Calculated properties

1. Ba2NiOsO6 (P63mc): DFT (r2SCAN) density 7.58 g/cm^3, cohesive energy of the solid 5.45 eV atom⁻¹, Fermi-level density of states 0.397 per eV per atom
2. AgCoCuF$_6$ (Pc, #7): r2SCAN+U density 4.93 g/cm^3, E$_{compound}$ − E$_{competing}$ phases 38 meV/atom